At the r²SCAN+rVV10 level, a single Au adatom on 1.5%-biaxially-tensile-strained monolayer WSe$_{2}$ shows a distance to the nearest Se atom (at its lowest site) of 2.52 Å, a height above the clean surface's outermost atom (at its lowest site) of 2.23 Å, a Bader charge (at its lowest site) of -0.13 e and a magnitude of its Hirshfeld spin moment (at its lowest site) of 0.61 μB. According to r²SCAN+rVV10, an isolated Au adatom on a 1T-HfSe$_{2}$ monolayer (remark: may depend on the cell and k-mesh) has a distance to the nearest Se atom (at its lowest site) of 2.49 Å, a height above the clean surface's outermost atom (at its lowest site) of 0.48 Å, a Bader charge (at its lowest site) of -0.22 e and a magnitude of its Hirshfeld spin moment (at its lowest site) of 0.02 μB. According to r²SCAN+rVV10, a single Os adatom on monolayer 1T-PtSe2 (remark: may depend on the cell and k-mesh; functionals disagree on its spin) has a distance to the nearest Se atom (at the easiest hop's saddle) of 2.34 Å, a height above the clean surface's outermost atom (at the easiest hop's saddle) of 1.40 Å, a Bader charge (at the easiest hop's saddle) of 0.24 e and a magnitude of its Hirshfeld spin moment (at the easiest hop's saddle) of 1.94 μB.